Computed values

AgInBaSSe₂ in Cmcm by RS-DDH => computed energy band gap 0.95 eV
ZnCdSeTe in I2₁2₁2₁, V_Te⁰ center (site 2 of 2), 32-atom supercell, referenced to the pure elements by PET-OMat-S (machine-learned potential) => formation energy 2.44 eV
GaAg₂SrGe in I4mm, (100) face, film thickness 6.7 Å by PBEsol+D3(BJ) (remark: doubtful: it includes the strain energy of another functional's geometry) => surface energy σ 1.38 J m-2
tetragonal diplatinum silicide, Rh_Si center, 1 out of 8 by GGA-PBEsol (remark: doubtful) => substitution energy E_sub 4.07 eV
AlLa₅Se₈ in I-4, P_Se center (site 1 of 2), 1 out of 16 by HSE => computed widest DOS gap near the Fermi level EF 0.404 eV, computed energy gap between occupied and unoccupied states 0.000 eV
Cu₂AgNi in R3m, (11-20) face, film thickness 7.9 Å by r²SCAN => net spin moment 0.13 Bohr magnetons per atom
NaLiH2Se2 in Pnn2 by MS1 => cell volume per atom 22.5 A^3/atom
TiSTe in P2/m by rMS-RPBEl (remark: doubtful: it includes the strain energy of another functional's geometry) => formation energy from the elements -0.98 eV per atom
Ga₇As₅Sb₂ in R3m by GGA-PBEsol => formation energy from the elements -0.23 eV per atom
inverse perovskite InTi₃N, Fe_In center, 1 out of 8 by PET-OMat-S (machine-learned potential) => substitution energy E_sub 0.12 eV
LiCaSb in Pnma, (001) surface, 16.4 Å film by GGA-PBEsol => average nearest-neighbour interatomic distance 2.873 angstrom, extent of the slab's atomic coordinates along the surface normal 15.11 angstrom, minimum atomic pair distance r_min 2.713 angstrom
Cu₂Yb in I4₁/amd by PBEsol+SOC => density of states within about 0.4 eV of the Fermi energy 0.496 states/eV per atom
NbWMo4 in Cmm2, (010) surface, 8.9 Å film by HSE12s+SOC (remark: doubtful: it includes the strain energy of another functional's geometry) => surface energy σ 3.29 J m-2
YbCuSb in P63/mmc, neutral Yb vacancy, 24-atom cell by HSE12s (remark: doubtful) => density of states within about 0.4 eV of the Fermi energy 0.293 states/eV per atom
SnAuPt₄ in P2₁/m, (001) face, film thickness 20.8 Å by HSE => density of states within about 0.2 eV of the Fermi energy 0.500 states/eV per atom
WAl₂O₆ in P4₂/mnm, Mo_W center, 1 out of 4 by LAK => computed widest DOS gap near the Fermi level EF 1.750 eV, computed energy gap between occupied and unoccupied states 1.750 eV